Calculated properties

harmonic transition-state theory on optB88-vdW//rev-vdW-DF2 predicts that scission of surface-bound SiCl3CH3 into surface-bound CH3 and SiCl3 on Ir(111) (remark: the same calculation in rev-vdW-DF2 missed its lab check on barriers; only an estimate, as no saddle converged) has a log10 of the forward rate constant in s⁻¹ at 200 °C of 5.0, a log10 of the forward rate constant in s⁻¹ at 300 °C of 6.2, a log10 of the forward rate constant in s⁻¹ at 400 °C of 7.1, a log10 of the reverse rate constant in s⁻¹ at 300 °C, per site at unit coverages of -2.4 and a log10 of the reactive sticking probability at 300 °C of -4.7.

harmonic transition-state theory on r2SCAN+rVV10//rev-vdW-DF2 gives cyclo[CH2CH2CH2CH2CH]* → cyclo[CH2CH2CH2CHCH]* + H* on θ-CuAl2(001) with Al termination (remark: the same calculation in rev-vdW-DF2 missed its lab check on barriers) a log10 of the forward rate constant in s⁻¹ at 200 °C of 2.8, a log10 of the forward rate constant in s⁻¹ at 300 °C of 4.6, a log10 of the forward rate constant in s⁻¹ at 400 °C of 5.8 and a log10 of the reverse rate constant in s⁻¹ at 300 °C, per site at unit coverages of 4.2.

harmonic transition-state theory on optB88-vdW//rev-vdW-DF2 gives *CHCHCCHCHO → *CCHCCHCHO + *H over Ru(0001) (remark: the same calculation in rev-vdW-DF2 missed its lab check on barriers) a log10 of the forward rate constant in s⁻¹ at 200 °C of 10.1, a log10 of the forward rate constant in s⁻¹ at 300 °C of 10.7, a log10 of the forward rate constant in s⁻¹ at 400 °C of 11.1 and a log10 of the reverse rate constant in s⁻¹ at 300 °C, per site at unit coverages of 8.0.

harmonic transition-state theory on RPBE//rev-vdW-DF2 gives scission of surface-bound Rh(PF3)2 into surface-bound Rh(PF3) and PF3 on Rh(111) (remark: an earlier saddle may be higher) a log10 of the forward rate constant in s⁻¹ at 200 °C of 11.1, a log10 of the forward rate constant in s⁻¹ at 300 °C of 11.3, a log10 of the forward rate constant in s⁻¹ at 400 °C of 11.5 and a log10 of the reverse rate constant in s⁻¹ at 300 °C, per site at unit coverages of 11.0.

harmonic transition-state theory on r2SCAN+rVV10//rev-vdW-DF2 gives Si2* → 2 Si* on Mo(321) (remark: the same calculation in rev-vdW-DF2 missed its lab check on barriers; an adsorbate's atoms are at most weakly bonded to each other) a log10 of the forward rate constant in s⁻¹ at 200 °C of 7.9, a log10 of the forward rate constant in s⁻¹ at 300 °C of 8.7 and a log10 of the forward rate constant in s⁻¹ at 400 °C of 9.3.

harmonic transition-state theory on optB88-vdW//rev-vdW-DF2 gives the reaction C2* → 2 C* on Si-terminated tetragonal WSi2(112) (remark: the same calculation in rev-vdW-DF2 missed its lab check on barriers; the surface itself rearranges) a log10 of the forward rate constant in s⁻¹ at 200 °C of -3.8, a log10 of the forward rate constant in s⁻¹ at 300 °C of -0.8, a log10 of the forward rate constant in s⁻¹ at 400 °C of 1.3 and a log10 of the reverse rate constant in s⁻¹ at 300 °C, per site at unit coverages of 0.9.

harmonic transition-state theory on optB88-vdW//rev-vdW-DF2 gives the reaction Ti(NH2)Cl4* → Ti(NH)Cl4* + H* on N/Ti-terminated TiN(100) (remark: the same calculation in rev-vdW-DF2 missed its lab check on barriers) a log10 of the forward rate constant in s⁻¹ at 200 °C of -0.3, a log10 of the forward rate constant in s⁻¹ at 300 °C of 2.0, a log10 of the forward rate constant in s⁻¹ at 400 °C of 3.6 and a log10 of the reverse rate constant in s⁻¹ at 300 °C, per site at unit coverages of 7.0.

harmonic transition-state theory on RPBE//rev-vdW-DF2 predicts that the reaction CHNH2* → NH2* + CH* on Mo/Si-terminated tetragonal MoSi2(110) has a log10 of the forward rate constant in s⁻¹ at 200 °C of 8.6, a log10 of the forward rate constant in s⁻¹ at 300 °C of 9.5, a log10 of the forward rate constant in s⁻¹ at 400 °C of 10.1 and a log10 of the reverse rate constant in s⁻¹ at 300 °C, per site at unit coverages of -2.3.

harmonic transition-state theory on r2SCAN+rVV10//rev-vdW-DF2 gives the reaction Ru(acac)3* → Ru(CH3C(O)CC(CH3)O)(acac)2* + H* on Al-terminated RuAl(100) (acac: acetylacetonate) (remark: the same calculation in rev-vdW-DF2 missed its lab check on barriers; a much lower path may exist) a log10 of the forward rate constant in s⁻¹ at 200 °C of -11.2, a log10 of the forward rate constant in s⁻¹ at 300 °C of -7.4, a log10 of the forward rate constant in s⁻¹ at 400 °C of -4.6 and a log10 of the reactive sticking probability at 300 °C of -0.1.

harmonic transition-state theory on RPBE//rev-vdW-DF2 predicts that dissociation of adsorbed SiH2CH3 into SiHCH3* and H* on Si-terminated C54 TiSi2(111) has a log10 of the forward rate constant in s⁻¹ at 200 °C of 9.0, a log10 of the forward rate constant in s⁻¹ at 300 °C of 9.6, a log10 of the forward rate constant in s⁻¹ at 400 °C of 10.0 and a log10 of the reverse rate constant in s⁻¹ at 300 °C, per site at unit coverages of 8.2.

harmonic transition-state theory on RPBE//rev-vdW-DF2 gives adsorbed Ti(C2H5)(CH3)Cl2 + adsorbed H → adsorbed Ti(CH3)Cl2 + adsorbed C2H6 on Al-terminated Al3Ti(110) a log10 of the forward rate constant in s⁻¹ at 200 °C, per site at unit coverages of 7.1, a log10 of the forward rate constant in s⁻¹ at 300 °C, per site at unit coverages of 8.3, a log10 of the forward rate constant in s⁻¹ at 400 °C, per site at unit coverages of 9.1 and a log10 of the reverse rate constant in s⁻¹ at 300 °C, per site at unit coverages of -1.1.

harmonic transition-state theory on r2SCAN+rVV10//rev-vdW-DF2 predicts that release of N,N'-dimethylacetamidinate from adsorbed Al(Me-amd)(CH3)2 as Me-amd*, leaving Al(CH3)2*, on Al/Sc-terminated Al3Sc(111) (Me-amd: N,N'-dimethylacetamidinate) (remark: the same calculation in rev-vdW-DF2 missed its lab check on barriers) has a log10 of the forward rate constant in s⁻¹ at 200 °C of 8.5, a log10 of the forward rate constant in s⁻¹ at 300 °C of 9.2, a log10 of the forward rate constant in s⁻¹ at 400 °C of 9.6, a log10 of the reverse rate constant in s⁻¹ at 300 °C, per site at unit coverages of 5.5 and a log10 of the reactive sticking probability at 300 °C of -0.5.

harmonic transition-state theory on RPBE//rev-vdW-DF2 gives the reaction Al(C2H5)(acac)* → Al(acac)* + C2H5* on Al/Ni-terminated NiAl(110) (acac: acetylacetonate) a log10 of the forward rate constant in s⁻¹ at 200 °C of 4.9, a log10 of the forward rate constant in s⁻¹ at 300 °C of 6.2, a log10 of the forward rate constant in s⁻¹ at 400 °C of 7.1 and a log10 of the reverse rate constant in s⁻¹ at 300 °C, per site at unit coverages of 10.1.

harmonic transition-state theory on r2SCAN+rVV10//rev-vdW-DF2 predicts that the reaction Pt(CH2)(CH3)* → Pt(CH3)* + CH2* on Si-terminated PtSi(011) (axes b < a < c) (remark: the same calculation in rev-vdW-DF2 missed its lab check on barriers) has a log10 of the forward rate constant in s⁻¹ at 200 °C of 8.3, a log10 of the forward rate constant in s⁻¹ at 300 °C of 9.1, a log10 of the forward rate constant in s⁻¹ at 400 °C of 9.7 and a log10 of the reverse rate constant in s⁻¹ at 300 °C, per site at unit coverages of 9.2.

harmonic transition-state theory on rev-vdW-DF2 predicts that *C2H2 → *CHC + *H over W(110) (remark: this method missed its lab check on barriers) has a log10 of the forward rate constant in s⁻¹ at 200 °C of 2.6, a log10 of the forward rate constant in s⁻¹ at 300 °C of 4.5, a log10 of the forward rate constant in s⁻¹ at 400 °C of 5.9, a log10 of the reverse rate constant in s⁻¹ at 300 °C, per site at unit coverages of 3.6 and a log10 of the reactive sticking probability at 300 °C of 0.0.

harmonic transition-state theory on r2SCAN+rVV10//rev-vdW-DF2 gives the dissociation of Co(CH3N(CH3)CH2CHN(CH3)CH3)* into Co* and CH3N(CH3)CH2CHN(CH3)CH3* on Si-terminated CoSi2(111) (remark: the same calculation in rev-vdW-DF2 missed its lab check on barriers) a log10 of the forward rate constant in s⁻¹ at 200 °C of 5.9, a log10 of the forward rate constant in s⁻¹ at 300 °C of 7.3, a log10 of the forward rate constant in s⁻¹ at 400 °C of 8.3 and a log10 of the reverse rate constant in s⁻¹ at 300 °C, per site at unit coverages of 7.1.